| Crystal | Space group | System | Theory | Remark | Work function [eV] |
|---|---|---|---|---|---|
| Y3Pt2AuZn3 | - | (10-10) film, about 13 Å thick | rVV10 | - | 3.7 |
| tetragonal Ti2NbRh3(110) surface | #123 | 8.2 Å thin film | rMS-RPBEl | - | 4.1 |
| tetragonal CdSn3Se4(110) surface | #123 | 14.7 Å thin film | BLYP | - | 3.7 |
| Mg2Pd2Ga3 | - | (001) film, film thickness ~12 Å, plane indexed on the ordered lattice, Al replacing the outermost Ga atoms | DFT-LDA | - | 3.8 |
| La3PdZn | C2/m | (110) surface, 10.4 Å film | HSE06 hybrid DFT | - | 2.8 |
| cubic Ti3In(111) surface | #221 | 7.1 Å thin film | DFT (PBEsol) | - | 4.3 |
| tetragonal Ta8Co(110) surface | #139 | 6.8 Å thin film | HSE06 hybrid DFT | - | 5.0 |
| Co2PtNi | I4/mmm | (100) surface, 5.4 Å film | r2SCAN+rVV10 | - | 4.9 |
| V4AlC2P | P-6m2 | (11-20) surface, 7.4 Å film | OFR2 | - | 4.0 |
| monoclinic La3Ag2Al4(110) surface | #12 | 8.5 Å thin film | vdW-DF-C09 | - | 3.0 |
| β-PtO2(100) surface | #58 | 13.4 Å thin film | r2SCAN+D3(BJ) | - | 6.9 |
| MgY3N | - | (10-10) film, slab thickness ca. 8 Å, Miller indices {211} in the underlying cubic lattice, La substitution at the outermost Y positions | DFT (PBEsol) | - | 2.6 |
| hexagonal Ni6Ge2Si(10-10) surface | #189 | 22.2 Å thin film | HSE06 hybrid DFT | - | 4.9 |
| hexagonal ZrAgAl(10-10) surface | #189 | 11.7 Å thin film | HSE06 hybrid DFT | - | 3.6 |
| YMn2B2 | I4/mmm | (100) surface, 5.1 Å film | DFT (PBEsol) | - | 4.0 |
| rhombohedral LiSnS2(11-20) surface | #166 | 9.4 Å thin film | optPBE-vdW | - | 4.8 |
| ZrGe3 | - | (001) film, t ≈ 10 Å, outermost Zr atoms replaced with Sc | HISS | doubtful: this k-mesh is coarse for a metal | 4.4 |
| cubic AuAgSb(110) surface | #216 | 18.2 Å thin film | r2SCAN+SOC | - | 4.8 |
| YSc2Te4 | - | (001) film, about 13 Å thick (on the ordered crystal's own axes), with Se for the outermost Te | DFT (PBEsol) | - | 4.6 |
| triclinic ScPd4Au5(001) surface | #2 | 18.2 Å thin film | N12 | - | 4.6 |
| MoNiB2 | - | (001) film, film thickness ~13 Å, plane indexed on the ordered lattice, Pt replacing the outermost Ni atoms | DFT (PBEsol) | - | 5.2 |
| Co2PtNi8 | C2/m | (100) surface, 12.3 Å film | HSE06 hybrid DFT | - | 4.0 |
| Mn2Pt5Zn | - | (100) film, about 8 Å thick ({110} on the underlying cubic axes), with V for the outermost Mn | r2SCAN meta-GGA | - | 4.5 |
| tetragonal Ti2TaNbN4(100) surface | #139 | 6.5 Å thin film | r2SCAN meta-GGA | - | 2.7 |
| orthorhombic Cu3AsTe4(010) surface | #31 | 14.3 Å thin film | HSE06 hybrid DFT | - | 5.5 |
| cubic TaWCr2(110) surface | #225 | 8.6 Å thin film | r2SCAN+rVV10 | - | 4.9 |
| rhombohedral VMo2C2(11-20) surface | #166 | 5.9 Å thin film | DFT (PBEsol) | - | 4.2 |
| FeCoSn4 | I422 | (100) surface, 12.6 Å film | r2SCAN meta-GGA | doubtful | 4.4 |
| tetragonal CoPdP(100) surface | #129 | 5.3 Å thin film | optB88-vdW | - | 4.9 |
| Ti2Ni | - | (101) film, slab thickness ca. 14 Å, Miller indices {310} in the underlying cubic lattice, Sc substitution at the outermost Ti positions | r2SCAN meta-GGA | - | 2.8 |
| TaGa2Al | - | (100) film, approximately 11 Å in thickness, {110}-oriented in the parent tetragonal frame, cadmium in place of the outermost aluminum | DFT (PBEsol) | - | 4.1 |
| PtCu4Ga | P-3m1 | (11-20) surface, 6.2 Å film | SG4 | - | 4.8 |